Computed values

Within r2SCAN+rVV10, a shorted capacitor of wurtzite Al0.67Sc0.33N (0001) between Pt(111) electrodes (8 cation planes thick, ordered alloy with zigzag chains of the rarer cation, fcc Pt strained to fit the film, abrupt single-domain model, with Mg in place of all the outermost cations at its top interface, polarized away from the top interface, at the interface that the polarization points toward) (remark: not checked against measurements) is found to have an areal density of contacts from the film's Al to the electrode's Pt of 10.9 per nm², a shortest length of contacts from the film's Al to the electrode's Pt of 2.51 Å, a mean length of contacts from the film's Al to the electrode's Pt of 2.70 Å, an areal density of contacts from the film's Sc to the electrode's Pt of 14.5 per nm², a shortest length of contacts from the film's Sc to the electrode's Pt of 2.67 Å and a mean length of contacts from the film's Sc to the electrode's Pt of 3.14 Å.